Q: What does transition-state theory on HSE06-D3(BJ)//r2SCAN+rVV10 give for the reaction Cl* + H* → HCl(g) (recombinative desorption) with one atom from each of two neighbouring top atoms that aren't dimerised (SiH-Cl and GeH-H) on H/Si(001)-(2×1), H-covered everywhere but the reaction site (A = 2.36 nm² per surface cell) (remark: r2SCAN+rVV10 missed its lab check on barriers; a lower path may exist)?
A: The log10 of k in 1/s for the activated step at a temperature of 400 °C is -2.0, the log10 of k in 1/s for the activated step at a temperature of 600 °C is 1.4, the log10 of k in 1/s for the activated step at a temperature of 800 °C is 3.6 and the log10 of k in 1/s for the activated step at a temperature of 1000 °C is 5.1.

Task: estimate the transition-state theory on RPBE//r2SCAN+rVV10 result for the etch step *Al + *OH + HF(g) + H2O(g) → *Al-F + H2O(g) + H2O(g) (HF turning OH into H2O, with H2O as the proton's relay) on amorphous Al2O3 surface with an OH density of 7.2 nm⁻² (surface area of 1.11 nm² per cell) (remark: not checked against measurements; a lower path may exist; one patch of a glass that a learned potential made; the products lie above the transition state; the surface is metastable, as it has a lower form).
Answer: base-10 logarithm of the forward rate constant in s⁻¹ at 25 °C, with the adsorbed state as the initial state 5.8, base-10 logarithm of the forward rate constant in s⁻¹ at 250 °C, with the adsorbed state as the initial state 8.7 and base-10 logarithm of the forward rate constant in s⁻¹ at 600 °C, with the adsorbed state as the initial state 10.2

Q: What does transition-state theory on r2SCAN+rVV10 give for the ligand transfer F* + Al(CH3)3 → CH3* + AlF(CH3)2, which hands CH3 to the added Al atom (originally bonded to 5 F) on α-AlF3(01-12) with one added AlF3 unit (1.92 nm² cell) (remark: this method missed its lab check on barriers; a higher saddle may lie on the way; much of the barrier may be the way back from a partly reacted state; the barrier may be largely the molecule's release from another site; the products lie above the transition state)?
A: The base-10 logarithm of the forward rate constant in s⁻¹ at 150 °C, with the adsorbed state as the initial state is -3.5, the base-10 logarithm of the forward rate constant in s⁻¹ at 250 °C, with the adsorbed state as the initial state is -0.1 and the base-10 logarithm of the forward rate constant in s⁻¹ at 350 °C, with the adsorbed state as the initial state is 2.2.

Task: estimate the transition-state theory on HSE06-D3(BJ)//r2SCAN+rVV10 with a ωB97M-V cluster correction result for the reaction GeH3SiH3(g) + H* → GeH3* + SiH4(g) (exchange with a surface group; the molecule's Ge atom gives one of its own H atoms to the leaving group, and takes the surface's) at a surface Ge atom next to Ge on H:Si(001)-2×1 (in-plane supercell area of 2.36 nm²) (remark: not checked against measurements).
Answer: log_10 k(800 °C) for barrier crossing by the adsorbed reactant (k in s⁻¹) 5.6 and log_10 k(1000 °C) for barrier crossing by the adsorbed reactant (k in s⁻¹) 6.9

Task: estimate the transition-state theory on r2SCAN+rVV10 result for the reaction Sb (second layer) + Ge (top layer) → Sb (top layer) + Ge (second layer) (direct exchange between the top two layers; the two bonded atoms swap places directly, with no adatom or vacancy to help) on clean Ge(001)-2x1 (A = 2.56 nm² per surface cell) (remark: not checked against measurements; a bare dimer is flat rather than buckled in some state; the reference surface relaxed to a lower form).
Answer: log10 of k in 1/s for the activated step at a temperature of 300 °C 2.5, log10 of k in 1/s for the activated step at a temperature of 400 °C 4.1 and log10 of k in 1/s for the activated step at a temperature of 500 °C 5.3

Q: What does transition-state theory on RPBE//r2SCAN+rVV10 give for the reaction O-Hf(NEt2)3* → O-Hf(NHEt)(NEt2)2* + CH2=CH2 (alkene elimination; following O-H* + Hf(NEt2)4 → O-Hf(NEt2)3* + HNEt2; the grafted Hf is bonded to one O and one OH of the surface) on α-cristobalite SiO2(101) with 4.9 single silanols per nm² (1.63 nm² cell) (remark: not checked against measurements)?
A: The common logarithm of the rate constant in s⁻¹ for going from an intermediate over the barrier at 100 °C is -15.9, the common logarithm of the rate constant in s⁻¹ for going from an intermediate over the barrier at 200 °C is -9.7, the common logarithm of the rate constant in s⁻¹ for going from an intermediate over the barrier at 300 °C is -5.7 and the common logarithm of the rate constant in s⁻¹ for going from an intermediate over the barrier at 400 °C is -2.8.

Q: What does transition-state theory on HSE06-D3(BJ)//r2SCAN+rVV10 give for the reaction H2Se(g) → SeH* + H* (dissociative adsorption) at two bonded surface atoms (bare Ge and bare Ge) on otherwise H-covered Ge(110) (1.36 nm² cell) (remark: r2SCAN+rVV10 missed its lab check on barriers)?
A: The base-10 logarithm of the rate constant (s⁻¹) at 300 °C, with the adsorbed state as the initial state is 10.6, the base-10 logarithm of the rate constant (s⁻¹) at 400 °C, with the adsorbed state as the initial state is 10.9 and the base-10 logarithm of the rate constant (s⁻¹) at 500 °C, with the adsorbed state as the initial state is 11.1.

Q: What does transition-state theory on HSE06-D3(BJ)//r2SCAN+rVV10 with a ωB97M-V cluster correction give for the reaction Si2H6(g) → SiH3* + SiH3* (dissociative adsorption) at the two atoms of one dimer (bare Si and bare Si) on H-precovered Si(001)-(2×1), reaction site excepted, with one C atom as the nearest non-bonded top-layer neighbour of like type (A = 2.36 nm² per surface cell) (remark: r2SCAN+rVV10 missed its lab check on barriers)?
A: The base-10 logarithm of the rate constant (s⁻¹) at 800 °C, with the adsorbed state as the initial state is 10.3 and the base-10 logarithm of the rate constant (s⁻¹) at 1000 °C, with the adsorbed state as the initial state is 10.6.

Task: estimate the transition-state theory on HSE06-D3(BJ)//r2SCAN+rVV10 result for the etch step (*N)2(*NH)Si(SH) + HF(g) + H2O(g) → (*N)2(*NH)SiF + H2O(g) + H2S(g) (HF replacing SH, with H2O as the proton's relay) on β-phase Si3N4 (0001) surface functionalized with NH2 at 6.0 groups/nm² and NH at 6.0 groups/nm² (simulation cell of 1.50 nm²) (remark: r2SCAN+rVV10 missed its lab check on barriers; a barrierless path may exist; a higher saddle may lie on the way; a lower adsorbed state, with the proton already passed, may exist).
Answer: log10 of the forward rate constant (s⁻¹) at 25 °C, starting from the adsorbed reactant -18.2, log10 of the forward rate constant (s⁻¹) at 250 °C, starting from the adsorbed reactant -5.0 and log10 of the forward rate constant (s⁻¹) at 600 °C, starting from the adsorbed reactant 2.0

Task: estimate the transition-state theory on HSE06-D3(BJ)//r2SCAN+rVV10 result for the reaction Sn (adatom) + Ge (top layer) → Sn (top layer) + Ge (adatom) (an adatom's exchange into the top layer) on clean Si(001)-2×1 terminated by a monolayer of Ge (A = 2.36 nm² per surface cell) (remark: not checked against measurements; a spin crossing wasn't calculated; its electronic state is in doubt).
Answer: log10 of k in 1/s for the activated step at a temperature of 400 °C 4.4, log10 of k in 1/s for the activated step at a temperature of 600 °C 6.4, log10 of k in 1/s for the activated step at a temperature of 800 °C 7.6 and log10 of k in 1/s for the activated step at a temperature of 1000 °C 8.4

Q: What does transition-state theory on RPBE//r2SCAN+rVV10 give for the reaction H* + H* → H2(g) (recombinative desorption) at the two atoms of one dimer (Ge-H and Ge-H) on otherwise clean Si0.75Ge0.25(001)-2×1, strained to the lattice of Si (−1.0%) (2.36 nm² cell) (remark: r2SCAN+rVV10 missed its lab check on barriers; a higher saddle may lie on the way; one random arrangement of the alloy; other bonds change too; the surface rearranged as it relaxed)?
A: The log10 of k in 1/s for the activated step at a temperature of 400 °C is 0.8, the log10 of k in 1/s for the activated step at a temperature of 600 °C is 3.8, the log10 of k in 1/s for the activated step at a temperature of 800 °C is 5.7 and the log10 of k in 1/s for the activated step at a temperature of 1000 °C is 6.9.

Task: estimate the transition-state theory on rev-vdW-DF2//r2SCAN+rVV10 result for the ligand transfer O* + NbCl5 → O-NbCl4* + Cl*, which hands Cl to a top Hf atom (originally bonded to 6 O) on uncovered monoclinic HfO2 (-111) (surface area of 1.31 nm² per cell) (remark: not checked against measurements; a higher saddle may lie on the way).
Answer: base-10 logarithm of the forward rate constant in s⁻¹ at 150 °C, with the adsorbed state as the initial state 7.7, base-10 logarithm of the forward rate constant in s⁻¹ at 250 °C, with the adsorbed state as the initial state 8.6 and base-10 logarithm of the forward rate constant in s⁻¹ at 350 °C, with the adsorbed state as the initial state 9.2

Q: What does transition-state theory on r2SCAN+rVV10 give for the etch step *RuO2 + *O → RuO3(g) (the Ru is an adatom, and takes O from the terrace) on Ru(0001) with a terrace O density of 1.0 per nm² (surface area of 1.01 nm² per cell) (remark: not checked against measurements; a higher saddle may lie on the way; the products lie above the transition state)?
A: The log10 of the rate constant of the barrier-crossing step at 25 °C, with k in s⁻¹ is -7.0, the log10 of the rate constant of the barrier-crossing step at 250 °C, with k in s⁻¹ is 1.7 and the log10 of the rate constant of the barrier-crossing step at 600 °C, with k in s⁻¹ is 6.3.